Calculations on Co at a substitutional site (Co_Si) in Si (charge 0, spin 1/2, about C3v symmetry, nucleus: Co with 4 Si at 2.31 to 2.33 Å, part of the defect and with the most spin) with r2SCAN on HSE06 geometries (remark: not fully relaxed; may be spin-contaminated) yield a Voronoi atomic spin population ρ of 1.119 electrons.

Calculations on an O atom (bonded to 1 In, 1 Ga and 1 Zn; 3.27 Å from the defect) (the higher in coupling of 2 such) at an O vacancy (charge 0; the missing O was bonded to 1 In, 1 Ga and 2 Zn; nearest metals Zn at 1.4 Å, Zn at 1.7 Å, In at 2.3 Å, Ga at 2.7 Å and Ga at 3.1 Å) in amorphous InGaZnO4 (cooled at 3 K/ps) with r²SCAN (remark: such values missed their lab check; a learned potential made the glass; includes a lasting rearrangement of the glass) yield a ¹⁷O QCC (C_Q) of 3.99 MHz and an electric-field-gradient (EFG) asymmetry η of 0.85.

With ωB97X-D3(BJ), we obtain for gaseous WCl5(SMe2)⁺ (singlet, cation of: pentachloro(dimethyl sulfide)tungsten) a net atomic charge of tungsten in the Hirshfeld scheme of 0.57 e, a min. signed Hirshfeld charge on one Cl atom of -0.03 e, a maximum Hirshfeld atomic charge q_max(Cl) of 0.06 e and a Hirshfeld charge on the dimethyl sulfide ligand of 0.40 e.

Calculations on the reaction Ru(MeCp)* + H* → Ru* + MeCpH* on Ru(0001) (MeCpH: 1-methylcyclopentadiene) with harmonic transition-state theory on rev-vdW-DF2 (remark: this method missed its lab check on barriers; the path may rise further; only an estimate, as no saddle converged) yield a log10 of the forward reaction rate per site in s⁻¹ at unit coverages and 200 °C of -3.7, a log10 of the forward reaction rate per site in s⁻¹ at unit coverages and 300 °C of -1.2, a log10 of the forward reaction rate per site in s⁻¹ at unit coverages and 400 °C of 0.5 and a log10 kb (s⁻¹ per site, unit coverages) at 300 °C of 6.7.